DFT results

r2SCAN meta-GGA gives La3Sc7Ir4 (C2/m) a DOS at the Fermi level (SOC included) of 0.93 per eV per atom and a SOC-corrected cohesive energy of 5.28 eV per atom.